WC run on ordered AuGa1.75Al0.25 (#38) finished: calculated energy band gap = 0.00 eV
GFN1-xTB (tight binding) run on ordered InP0.5As0.25Sb0.25 (#25), under uniaxial strain of +1.5% in the [010] direction finished: volume = 28.8 Å^3/atom